Calculated properties

HfCoPtIn [R3m, rhombohedral], neutral In vacancy defect (VIn), cell size N_atoms = 32 | r2SCAN | electronic density of states near the Fermi level (within about 0.4 eV): 0.438 states/eV per atom | degree of spin polarisation around E_F: -0.40 % | total magnetic moment per cell: 0.784 μB | largest on-site spin moment: 1.688 μB
ScZr₂Al [P4/mmm, tetragonal], Hf on the Zr site (HfZr), 1/16 substitution | PBEsol | electronic density of states near the Fermi level (within about 0.4 eV): 0.942 states/eV per atom
Ca₂Ga₂Al₅ [P4/mmm, tetragonal], neutral antisite Ga on the Al sublattice (GaAl) (10-fold site), cell size N_atoms = 36 | MS2 | electronic density of states near the Fermi level (within about 0.4 eV): 0.322 states/eV per atom
ScCu₅Ga₇ [Cm, monoclinic] | HSE06 | electronic density of states near the Fermi level (within about 0.4 eV): 0.216 states/eV per atom
RbEuS₂ [R3̄m, rhombohedral] | HSE06 | electronic density of states near the Fermi level (within about 0.4 eV): 0.022 states/eV per atom | degree of spin polarisation around E_F: 98.84 % | largest on-site spin moment: 6.145 μB
Cu3Au-type PtCu₃, Si on the Pt site (SiPt), 1/8 substitution | HSE06 | electronic density of states near the Fermi level (within about 0.4 eV): 0.193 states/eV per atom
TmFe₄Cu₃O₁₂ [Im3̄, cubic] | PBEsol | electronic density of states near the Fermi level (within about 0.4 eV): 0.790 states/eV per atom | degree of spin polarisation around E_F: -50.47 % | largest on-site spin moment: 1.700 μB
BaZn₂ [Imma, orthorhombic], La on the Ba site (LaBa), 1/8 substitution | WC | electronic density of states near the Fermi level (within about 0.4 eV): 0.680 states/eV per atom
Mo3VSe7Te [P3m1], As substituting for Se (site 4 of 7), 1 in 21 | TM | electronic density of states near the Fermi level (within about 0.4 eV): 0.234 states/eV per atom | degree of spin polarisation around E_F: 7.25 % | total magnetic moment per cell: 2.589 μB | largest on-site spin moment: 0.868 μB
Hf₂Nb₂CN₃ [P4/mmm, tetragonal], neutral antisite Hf on the Nb sublattice (HfNb), cell size N_atoms = 32 | PBEsol | electronic density of states near the Fermi level (within about 0.4 eV): 0.376 states/eV per atom
Sr3ScIn12 [P4/mmm], neutral Sr interstitial, 32-atom cell | PBEsol | electronic density of states near the Fermi level (within about 0.4 eV): 0.508 states/eV per atom
Rh₇In [Fm3̄m, cubic], neutral Rh vacancy defect (VRh) (next to 2 In and 10 Rh), cell size N_atoms = 32 | PBEsol | electronic density of states near the Fermi level (within about 0.4 eV): 1.123 states/eV per atom
LaCoAl [Pbcm, orthorhombic], Rh on the Co site (RhCo), 1/8 substitution | r2SCAN | electronic density of states near the Fermi level (within about 0.4 eV): 0.685 states/eV per atom
Ta₄V₅WC₅ [P3m1, trigonal] | HSE06 | electronic density of states near the Fermi level (within about 0.4 eV): 0.300 states/eV per atom
Y₈BTe₄S₃ [R3̄m, rhombohedral] | LDA | electronic density of states near the Fermi level (within about 0.4 eV): 0.336 states/eV per atom
Ti₂RhPtGa₂ [P6̄m2, hexagonal], neutral antisite Ga on the Ti sublattice (GaTi), cell size N_atoms = 36 | r2SCAN | electronic density of states near the Fermi level (within about 0.4 eV): 0.582 states/eV per atom
IrAgCu₆ [P4/mmm, tetragonal], Cd on the Ag site (CdAg), 1/4 substitution | r2SCAN+SOC | electronic density of states near the Fermi level (within about 0.4 eV): 0.528 states/eV per atom
Ti₃Ni₃Ge₂Si [P6̄2m, hexagonal], neutral antisite Si on the Ni sublattice (SiNi), cell size N_atoms = 27 | PBEsol | electronic density of states near the Fermi level (within about 0.4 eV): 0.708 states/eV per atom
WSi5C6 [P2], P substituting for C (next to 3 Si and 1 W), 1 in 12 | PBEsol | electronic density of states near the Fermi level (within about 0.4 eV): 0.329 states/eV per atom
Zr₈C₃N₄ [C2/m, monoclinic], neutral C vacancy defect (VC) (site 2 of 2), cell size N_atoms = 30 | r2SCAN+SOC | electronic density of states near the Fermi level (within about 0.4 eV): 0.293 states/eV per atom
Ba9In4N [P-1], neutral Ba vacancy (3-fold site), 28-atom cell | PBEsol | electronic density of states near the Fermi level (within about 0.4 eV): 1.020 states/eV per atom
CeS₂ [P4/nmm, tetragonal] | PBEsol | electronic density of states near the Fermi level (within about 0.4 eV): 2.771 states/eV per atom
VPtSe3Te, I substituting for Se (site 3 of 3) in a sheet, 16.7% I | r2SCAN | electronic density of states near the Fermi level (within about 0.4 eV): 0.296 states/eV per atom | degree of spin polarisation around E_F: 29.01 % | total magnetic moment per cell: 2.144 μB | largest on-site spin moment: 1.330 μB
CaCu₄P₂ [R3̄m, rhombohedral], Si on the P site (SiP), 1/8 substitution | rVV10 | electronic density of states near the Fermi level (within about 0.4 eV): 0.234 states/eV per atom